DFT results

Compound, Space group, Case, Method, Remark, Result
Si(110) with adsorbed H covering the rest of the surface, -, "band of the umbrella of SiH3 bonded to Si (one mode per cell) at the reacting site after the step Si2H6(g) → Si2H5* + H* (at two bonded surface atoms (bare Si and bare Ge)), cell covering 1.3 square nanometres", GGA-PBEsol, not checked against measurements; the product may have lower forms, I_IR per cell (E ⊥ surface) 27 km/mol
Au(111) (clean surface), -, "Si atom (in C3H9Si; bonded to 3 C, and to Au of the surface) of the adsorbed product of the step SiMe3(NMe2) → SiMe3* + NMe2*, surface coverage 0.86 nm⁻²", r2SCAN ΔSCF on r2SCAN+rVV10 geometries, "its lab check passed, but had no case like this; the real surface's full reconstruction is left out; the product may have lower forms", "E_B(Si 2p3/2) (E_F = 0, calibrated to one experimental line) 99.40 eV"
Si-O bond rupture in Si(OH)3-OH induced by OH⁻ in aqueous solution, -, "no added explicit water, 1 mol L⁻¹ etchant, associative reaction path", PBE0-D3(BJ)/SMD//B3LYP-D4, this method missed its lab check; the change with temperature is unreliable; with so few waters the barrier may be far off, "log10 k (Eyring, per bond, k in s⁻¹, 80 °C, 1 M etchant) 3.7"
amorphous gallium-zinc oxide (2:1 Ga:Zn), -, "Ga atom (bonded to 4 O; 3.93 Å from the defect) at interstitial H (charge -1; as H on metal; nearest metals Ga at 1.5 Å, Zn at 2.2 Å, Ga at 2.7 Å, Ga at 3.2 Å and Zn at 3.7 Å)", r²SCAN, such values missed their lab check; a learned potential made the glass; usually not the lowest form at this charge, nuclear quadrupole coupling constant C_Q of ⁷¹Ga 16.8 MHz; electric field gradient asymmetry parameter 0.66
4H-SiC(000-1)–H (one H per topmost C) after Br substitution at 9.2 sites per nm², -, simulation cell with a 0.98 nm² cross-section parallel to the surface, HSE06//r2SCAN+rVV10, "a rebuilt layer, which a real surface needn't reach; on the hexagonally stacked one of this polytype's two terraces; r2SCAN+rVV10 missed its lab check on level shifts", "vacuum-level shift ΔE_vac from the unmodified surface, with the slab-interior potential as reference 2.44 eV"
"Nb-substituted rutile GeO2 (P42/mnm) ([Nb] = 1.5×10²¹ cm⁻³, 4.17% of Ge sites)", -, "periodic neutral impurities, r2SCAN lattice of the undoped host, spin-orbit coupling neglected", TASK on r2SCAN geometries, not checked against measurements, "mean energy of the majority-spin Nb d level in the conduction band above the valence band edge 4.41 eV; bottom edge of the Nb d level (majority spin) in the CB relative to the VBM 4.22 eV; top of the spin-majority Nb d-derived band in the CB, measured from the VBM 4.56 eV; occupancy of the majority-spin Nb d-like state in the CB 0.0 %; share on Nb of the majority-spin Nb d level in the conduction band 75 %"
amorphous Ga-Zn oxide (Ga:Zn = 1:2), -, "O atom (bonded to 2 Ga and 1 Zn; 2.32 Å from the defect) at interstitial H (charge -1; as a hydroxyl; nearest metals Ga at 2.3 Å, Zn at 2.4 Å, Ga at 2.6 Å, Ga at 2.7 Å and Zn at 2.8 Å)", HSE06 on r2SCAN geometries, "such values missed their lab check; a learned potential made the glass; it may ionize in a larger cell; metals trap two of the electrons, and in HSE06 such forms are almost never as stable as charge +1", C_Q(¹⁷O) 4.35 MHz
glassy Ga2O3, -, "Ga atom (bonded to 4 O; to 5 O without the defect; 3.28 Å from the defect) at an O vacancy holding two H (charge +2; as one H on metal and a hydroxyl; the missing O was bonded to 3 Ga; nearest metals Ga at 1.8 Å, Ga at 1.8 Å, Ga at 2.3 Å, Ga at 2.9 Å and Ga at 3.3 Å)", HSE06 on r2SCAN geometries, such values missed their lab check; a learned potential made the glass, nuclear quadrupole coupling constant C_Q of ⁷¹Ga -22.1 MHz
amorphous InGaZnO4, -, "reaction In-O + H2 → In-H + H-O of one molecule with one In-O bond, at one 2.2 Å bond picked for a low transition state, with the attacked In bonded to 5 O, and the leaving O to 2 Zn and 2 In at angles of 103°, 104° and 105° to the bond", r2SCAN+rVV10, a learned potential made the glass; other bonds change too; includes a lasting rearrangement of the glass, zero-point correction ΔE_ZPE for the intact molecule adjacent to the bond before reaction (vs. isolated molecule and pristine glass) 0.18 eV
θ-Al2O3, C2/m, "(Mg(Al)–Si(Al)) defect complex, charge +1, spin 1/2, on the Al site with 4 O at a mean 1.77 Å and the Al site with 6 O at a mean 1.93 Å, about C1 symmetry, nucleus: O with 2 Al at 1.83 to 1.96 Å and 1 Mg at 2.12 Å, with the most spin", HSE, "HSE06, which gave the structure, may spread the hole too far", atomic p spin population ρ_p (PAW sphere) 0.642 electrons
amorphous phase of In-Ga-Zn-O with 1:3:6 cation stoichiometry, -, "Zn atom (bonded to 4 O; 3.29 Å from the defect) at an O vacancy (charge +2; the missing O was bonded to 2 Ga and 1 Zn; nearest metals Ga at 1.6 Å, Ga at 2.0 Å, Zn at 2.4 Å, Ga at 3.3 Å and Zn at 3.3 Å)", r²SCAN, "not checked against measurements; a learned potential made the glass; includes a lasting rearrangement of the glass; without the cell's charged background, about 0.2 eV higher per unit of positive charge; with the core hole its sign may differ", initial-state zinc 1s core-electron binding energy minus its mean value in the film without defects 0.17 eV; initial-state Zn 1s core-level shift (CLS) from the same atom's binding energy in the pristine structure 0.00 eV
H3PO4-facilitated splitting of the Si–N linkage of Si(OH)3-NHSiF3 (a molecular model of silicon nitride) by water in aqueous media, -, "associative pathway, 3 additional explicit waters, etchant concentration 1 mol/L", ωB97M-V/SMD//B3LYP-D4, "this method missed its lab check; in ωB97M-V/SMD it lies below a neighboring minimum, so is no barrier from that side", Gibbs free energy of the second transition state (H transfer) relative to the separated reactants at 25 °C 52.0 kJ/mol; ΔG‡ for Si-N bond cleavage via TS3 measured from the separated reactants at 25 °C 44.1 kJ/mol
amorphous gallium-zinc oxide (5:1 Ga:Zn), -, "Ga atom (bonded to 5 O; 3.47 Å from the defect) at an O vacancy holding two H (charge +2; as one H on metal and a hydroxyl; the missing O was bonded to 3 Ga; nearest metals Ga at 1.8 Å, Ga at 2.0 Å, Ga at 2.2 Å, Ga at 3.1 Å and Zn at 3.6 Å)", r²SCAN, "such values missed their lab check; a learned potential made the glass; the sign means little, as η is near 1", nuclear quadrupole coupling constant C_Q of ⁷¹Ga 9.2 MHz; electric field gradient asymmetry parameter 0.98
Si3N4/Al0.25Ga0.75N stack with interfaces on the polar Al0.25Ga0.75N faces, -, N atom (bonded to 3 Si at 1.70 to 1.77 Å; 5.2 Å from the defect's centre; 4.0 Å into the amorphous Si3N4 from the interface at the metal face (0001) of Al0.25Ga0.75N) at an N vacancy (charge -1; 1.2 Å into the amorphous Si3N4 from the interface at the metal face (0001) of Al0.25Ga0.75N) in a stack, HSE06 ΔSCF, atoms' shifts narrowly missed their lab check; one small model of the interface; includes this model's interface dipole, N 1s binding energy minus its average over interior sites of the Al0.25Ga0.75N without the defect -0.22 eV
ZrB2, P6/mmm, "Cl bound to the Zr vacancy, Cl coordinated by 4 B and 2 Zr", r²SCAN, not checked against measurements, "binding energy of interstitial chlorine to the vacancy excluding ZPE (positive for attraction) 7.18 eV; E_b of interstitial Cl to the vacancy (with ZPE, E_b > 0 for attraction) 7.23 eV"
bare Cu(100), -, "ordered monolayer of the carboxylic acid C7HF5O2 (R-COOH → RCOO* + ½ H2, R = pentafluorophenyl)", r2SCAN+rVV10 on rev-vdW-DF2 geometries, "not checked against measurements; a small difference, which magnifies errors", differential reaction energy per molecule from 2.63 to 3.16 molecules/nm² (negative = favorable) -1.8 eV; differential reaction energy per molecule from 3.16 to 3.94 molecules/nm² (negative = favorable) -1.7 eV
"GaN(0001) with 75% of the surface Ga atoms terminated by OH and 25% by H2O, after adsorption of 3.8 HF/nm²", -, "reaction HF(g) → HF(surface, split or whole), simulation cell with a 1.05 nm² cross-section parallel to the surface", HSE06//r2SCAN+rVV10, "not checked against measurements; a rebuilt layer, which a real surface needn't reach; the polar slab has an unscreened field; the starting surface has a lower form", "integral reaction energy at this coverage, averaged from zero coverage -1.39 eV; average ΔE of reaction over the coverage range from 1.9 per nm² to the present coverage -1.17 eV"
hexagonal La2O3, P-3m1, "Al on La's site next to Y on La's site, charge -1, spin 1/2, about Cs symmetry, nucleus: La with 7 O at 2.37 to 2.82 Å, 5.21 Å from the atom with the most spin", DD-PBE0 on HSE06 geometries, the isotropic part lacks core polarization, isotropic part of the ¹³⁹La hyperfine tensor -9.34 MHz; anisotropic ¹³⁹La hyperfine coupling constant b (A∥ = a + 2b) 3.88 MHz
amorphous In-Ga-Zn oxide (In:Ga:Zn = 2:3:1), -, "O atom (bonded to 1 In, 1 Ga and 1 Zn; 3.34 Å from the defect) at an O vacancy holding one H (charge -1; as H on metal; the missing O was bonded to 1 In and 2 Ga; nearest metals Ga at 1.7 Å, In at 1.8 Å, Ga at 2.1 Å, Ga at 3.0 Å and Ga at 3.5 Å)", r²SCAN, "not checked against measurements; a learned potential made the glass; the structure isn't a minimum in HSE06; metals trap two of the electrons, and in HSE06 such forms are almost never as stable as charge +1; includes a lasting rearrangement of the glass; without the cell's charged background, about 0.2 eV higher per unit of positive charge; with the core hole its sign may differ", initial-state oxygen 1s core-electron binding energy minus its mean value in the film without defects -0.39 eV; initial-state O 1s core-level shift (CLS) from the same atom's binding energy in the pristine structure -0.21 eV
diamond-cubic Ge, Fd-3m, "N on Ge's site next to interstitial O, at the measured lattice, charge 0, spin 1/2, about C1 symmetry, nucleus: O with 2 Ge at 1.77 to 1.80 Å, part of the defect, 3.48 Å from the atom with the most spin", PBEsol on HSE06 geometries, -, e²qQ/h for ¹⁷O -6.35 MHz; Voronoi spin population of the atom 0.008 electrons
O vacancy with added N near the amorphous HfO2/amorphous SiO2 interface (model 2), -, "z = 0.3 Å into amorphous HfO2, with z = 0 at interface 1", HSE, one site in one model, "integrated spin density in charge state 0 1 Bohr magnetons; distance from the N atom to its nearest bonded neighbor, Si, in the 0 charge state 1.719 Å; net atomic charge on the N atom from IAO population analysis, charge state 0 -0.78 e; largest atomic Hirshfeld spin population, on N, charge state 0 0.75 Bohr magnetons"
adsorbed Ti monomer at a type-B step (triangular microfacet) on Al(111), -, -, transition-state theory on r2SCAN+rVV10, "this method missed its lab check on barriers; the adatom is metastable, as it's lower once it enters or rearranges the surface; functionals disagree on its spin", hopping rate per path for step descent at 25 °C 21 s⁻¹; hopping rate per path for step descent at 100 °C 3600 s⁻¹; hopping rate per path for step descent at 250 °C 1.3e+06 s⁻¹; hopping rate per path for step descent at 400 °C 3.3e+07 s⁻¹
bare In0.5Ga0.5As(110), -, "removal of one surface atom as In(g), 1.46 nm² cell", RPBE//r2SCAN+rVV10, not checked against measurements; an upper bound; the alloy is an ordered stand-in, "removal energy at the easiest site found, with any ligands taken from the surface 3.35 eV"
V2N, P-31m, interstitial Be, optB86b-vdW on r2SCAN geometries, not checked against measurements, "dissolution energy of Be, referenced to bulk Be 2.53 eV"